First-principles data

Q: What does DFT-r2SCAN give for MnP-type IrSi?
A: The calculated band gap is 0.00 eV.

Task: estimate the GW (G₀W₀@PBE) result for strontiofluorite (F2Sr) (pressure: 20 GPa).
Answer: calculated band gap 11.17 eV

Task: estimate the DFT-PBE result for rutile O2Sn [P42/mnm] (pressure: 6 GPa).
Answer: calculated band gap 1.29 eV
When O2Sn (rutile, P42/mnm) at ambient pressure is measured, the band gap is 3.5 eV.

Q: What does DFT-HSE06 give for cubic BP ([111] axis strained by -3%, remaining dimensions unchanged)?
A: The calculated band gap is 1.81 eV.
Experimentally, unstrained BP (F-43m) has a band gap of 2.1 eV.

Q: What does PW91 give for NaSbZn [P4/nmm] (-1% (001) biaxial strain)?
A: The calculated band gap is 0.00 eV.

Task: estimate the GW (G₀W₀@PBEsol) result for InP (+1.5% biaxial strain in (111), no Poisson relaxation).
Answer: calculated band gap 0.91 eV
Experiment gives InP (F-43m) a band gap of 1.3 eV (p-type).

Task: estimate the GW (G₀W₀@PBE) result for rock-salt FK.
Answer: calculated band gap 9.86 eV
In experiments on it, the band gap is 10.7 eV (rocksalt).

Task: estimate the GW (G₀W₀@PBEsol) result for cubic BiK3 [Fm-3m].
Answer: calculated band gap 0.74 eV

Task: estimate the GW (G₀W₀@PBE) result for AlBPSb [P3m1].
Answer: calculated band gap 1.20 eV

Q: What does optB88-vdW give for BaAu2 [P6/mmm] (+1% biaxial strain in the (10-10) plane)?
A: The calculated band gap is 0.00 eV.

Task: estimate the DFT-HSE06 result for AlN2Sc [R-3m].
Answer: calculated band gap 1.92 eV

Q: What does DFT-PBE give for NTi (pressure: 2.5 GPa)?
A: The calculated band gap is 0.00 eV.
As measured, NTi (rock-salt (B1), Fm-3m) at ambient pressure has a band gap of 0 eV (a metal, no gap).

Q: What does DFT-PBE give for Cl4Li3Na [Pm-3m]?
A: The calculated band gap is 5.74 eV.

Task: estimate the r2SCAN+rVV10 result for AgZn [Fd-3m] (fixed LiZn cell).
Answer: calculated band gap 0.00 eV
As measured, unstrained AgZn (phase not stated) has a band gap of 0 eV (metallic, no gap).

Q: What does DFT-PBEsol give for AgAsBa [P-6m2]?
A: The calculated band gap is 0.00 eV.

Task: estimate the GW (G₀W₀@PBE) result for diamond cubic Si [Fd-3m] (at 1.5 GPa).
Answer: calculated band gap 1.04 eV
As measured, Si (diamond structure, Fd-3m) at ambient pressure has a band gap of 1.12 eV.